First-principles data

Crystal	System	Functional	Remark	Position of the vertical 0 → -1 level above the top of the valence band of Si0.25Ge0.75 [eV]	Energy gained by relaxing the defect in charge state -1 from the geometry of charge state 0 [eV]	ΔQ = (Σ mi ΔR_i²)^½ between charge states 0 and -1 [amu^½ Å]
interstitial H near the interface of SiO2 on relaxed Si0.25Ge0.75(001)	1.8 Å inside Si0.25Ge0.75 from interface 2, neighbours 1 Ge + 1 Si (charge +1) and 1 Si (charge -1)	HSE06	one site in one model; a metastable level; this method missed its lab check; includes rebonding	0.64	0.55	4.2